Simulation summary

r²SCAN+U gives CuMn(PO4)2 [P21/m] a magnetic moment on the copper atom of 0.14 μB and a magnetic moment on the manganese atom of 3.27 μB.

r²SCAN+rVV10 gives BiI3-type AmI3 a magnitude of the spin contribution to the americium magnetic moment in the presence of SOC of 5.92 μB and a net spin moment with SOC of 5.90 μB per formula unit.

DFT-r2SCAN gives CuZn3 [Pmmn, No. 59] an imaginary part of the dielectric constant due to interband transitions at 0.5 eV of 13, an imaginary part of the dielectric constant due to interband transitions at 0.75 eV of 4.5, an imaginary part of the dielectric constant due to interband transitions at 1 eV of 2.5, an imaginary part of the dielectric constant due to interband transitions at 1.25 eV of 1.9, an imaginary part of the dielectric constant due to interband transitions at 1.5 eV of 3.1 and an imaginary part of the dielectric constant due to interband transitions at 2 eV of 16.

DFT-r2SCAN predicts that Ni6SnSi [P4/mmm] has a net spin moment with SOC of 0.25 μB per formula unit.

DFT-r2SCAN gives BaMn2AsN2 [P-1, No. 2] a largest magnetic moment from the spin density integrated over an atomic sphere of 1.93 μB and an energy change from the most favourable altermagnetic order to the most favourable competing order of -242 meV per magnetic atom.

DFT-r2SCAN gives α-LuAlB4 an elastic constant C11 of 525 GPa, an elastic constant C12 of 74.3 GPa, an elastic constant C13 of 40.6 GPa, an elastic constant C22 of 524 GPa, an elastic constant C23 of 46.8 GPa and an elastic constant C33 of 355 GPa.

r²SCAN+U+rVV10 predicts that CdMn5Cl12 [C2/m] has a Mn–Cl nearest-neighbor distance of 2.54 Å and a Cd–Cl nearest-neighbor distance of 2.63 Å.

r²SCAN+rVV10 gives C16H10Br2F4N6O2 [P-1, No. 2] a 2p-projected electron count per N site in the occupied bands of 3.7, a N 2p-band center vs. VBM (occupied states) of -4.36 eV, a 4p-projected electron count per Br site in the occupied bands of 4.9, a Br 4p-band center vs. VBM (occupied states) of -2.68 eV, a 2p-projected electron count per F site in the occupied bands of 5.2 and a F 2p-band center vs. VBM (occupied states) of -6.45 eV.

r²SCAN+U predicts that CrV2O6 [C2/m, No. 12] has a theoretical bandgap of 0.00 eV.

r²SCAN+rVV10 gives Ba2NiIrSi2 [P-4m2] a real part of the dielectric function at 633 nm of -1.2 and an imaginary permittivity ε″ at 633 nm of 14.

r²SCAN with spin–orbit coupling predicts that PaGeO4Br [C2/m, No. 12] has a hole-band spin splitting of 0.00 meV, a valence-band linear Rashba/Dresselhaus spin-splitting coefficient of 0.00 eV Å, a CB spin splitting of 0.00 meV and a conduction-band spin-splitting coefficient α of 0.00 eV Å.

DFT-r2SCAN gives K2NbSi6O15 [P-1, No. 2] a mean atoms-in-molecules (AIM) charge on K of 0.90 e, a mean atoms-in-molecules (AIM) charge on Nb of 2.61 e, a mean atoms-in-molecules (AIM) charge on Si of 3.34 e and a mean atoms-in-molecules (AIM) charge on O of -1.63 e.

r²SCAN+rVV10 shifted to the HSE06 gap predicts that K2SrBr2Cl2 [C2/m] has a principal refractive index at 589 nm (3° from a) of 1.68, a refractive index for 589 nm light polarised parallel to the b-axis of 1.68 and a principal refractive index at 589 nm (axis nearly normal to the ab plane) of 1.71.

r²SCAN+U gives LiCo2TeO6 [P1, No. 1] an average Bader volume per Li atom of 3.1 Å³, an average Bader volume per Co atom of 8.6 Å³, an average Bader volume per Te atom of 8.6 Å³ and an average Bader volume per O atom of 12.7 Å³.

DFT-r2SCAN gives La4AgIn [P4/mmm, No. 123] a La–Ag nearest-neighbor distance of 3.32 Å and a La–In nearest-neighbor distance of 3.39 Å.

r²SCAN+rVV10 predicts that BaAg2CrSe4 [I222] has a 4d-projected electron count per Ag site in the occupied bands of 9.8, a centre of gravity of the occupied Ag 4d states with respect to the Fermi energy of -4.45 eV, a 5p-projected electron count per Ba site in the occupied bands of 6.0, a centre of gravity of the occupied Ba 5p states with respect to the Fermi energy of -13.44 eV, a 3d-projected electron count per Cr site in the occupied bands of 4.8 and a centre of gravity of the occupied Cr 3d states with respect to the Fermi energy of -3.01 eV.

r²SCAN+U predicts that FePO4·H2O [C2/c, No. 15] has an electron effective mass along b of 32 m0, an electron effective mass along a direction 19° from [001] of 40 m0 and an effective mass of conduction electrons along a direction inclined 19° to the reciprocal lattice vector a* of 47 m0.

r²SCAN shifted to the HSE06 gap gives Rb5TcO4F2 [Amm2, No. 38] a theoretical absorption onset energy minus bandgap of 0.49 eV, a photon energy hν at the 10 per micron onset of direct absorption of 5.91 eV, a coefficient of direct absorption for 589 nm light of 0.00 per μm and a maximum theoretical PV efficiency for a 0.5-micrometer-thick absorber (direct absorption only) of 6.7 %.

DFT-r2SCAN predicts that the 193Ir Mössbauer effect in Zr3Ir4Ge2Si2 [Immm, No. 71] has an iridium isomer shift referenced to metallic iridium of -0.26 mm/s.

DFT-r2SCAN gives Y2NiIr2 [C2/c, No. 15] a 4d-projected local density of states at the Fermi level per eV per yttrium atom of 0.38, a 3d-projected local density of states at the Fermi level per eV per nickel atom of 0.81 and a 5d-projected local density of states at the Fermi level per eV per iridium atom of 0.68.

r²SCAN+rVV10 gives NaYbP2S6 [P-1, No. 2] a mean atomic volume of 23.1 Å³/atom.

DFT-r2SCAN predicts that LuB12H12 [C2/c] has an electron effective mass along b of 1.2 m0, an effective mass of conduction electrons along a direction inclined 10° to the reciprocal lattice vector a* of 1.2 m0 and an electron effective mass along a direction 10° from [001] of 2.2 m0.

DFT-r2SCAN gives AcPt2Si2 [P4/nmm] a bulk resistivity times mean free path along the axis where the product is largest of 57.3 ×10⁻¹⁶ Ω m².

r²SCAN+U predicts that SrCoAs2O7 [P21/c] has a K_0 of 61 GPa.